Simulation summary

With rev-vdW-DF2//r2SCAN+rVV10, we obtain for the reaction O(surface) + 1/2 S2(g) → S(surface) + 1/2 O2(g) on initially bare MgO(100) after substitution of 5.7 O/nm² by S (simulation cell with a 1.41 nm² cross-section parallel to the surface) (remark: not checked against measurements; a rebuilt layer, which a real surface needn't reach) an average reaction energy from zero to this coverage of 2.40 eV.

With B3LYP-D4/C-PCM, we obtain for the intermediate in the aqueous cleavage of the Sc-O bond of Sc(OH)2(H2O)-OSi(OH)3 (a cluster model of a silicate of Sc) by HF (3 further explicit waters, etchant at 1 mol/L, a path on which the metal first binds the new group; at this point: with the bond whole and a new group other than water on the metal) a d(Sc–O) for the bond to the leaving group of 2.000 angstrom, a Sc–F bond distance (new bond) of 1.944 angstrom and an angle between the newly formed bond and the leaving-group bond of 101 °.

Calculations on InMe3 adsorbed on β-Si3N4(10-10) with 4.5 NH2 and 4.5 NH per nm² (molecular adsorption, coverage 0.76 nm⁻²) with r2SCAN+rVV10 yield a total Bader charge summed over the adsorbate atoms, net of nuclear charge of -0.12 e and an adsorption-induced change in vacuum level, ΔE$_{vac}$ of 0.50 eV.

With r2SCAN+rVV10, we obtain for the band of the O-H stretch of hydrogen-bonded OH bonded to In and Zn (mixed with the O-H stretch of hydrogen-bonded OH bonded to two Zn; one mode per cell) at the reacting site before the step O-H* + O-SiH2(NEt2)* → (O)2SiH2* + HNEt2 (earlier: SiH2(NEt2)2 binds at O-H and loses NEt2 as HNEt2) on InGaZnO$_{4}$ (amorphous, surface OH: 6.9 nm⁻²) (cell covering 1.2 square nanometres) (remark: such values missed their lab check in r2SCAN+rVV10; one small patch, and a learned potential made the glass; rough for a hydrogen-bonded group) an anharmonic frequency (Morse estimate) of 3448 cm^-1.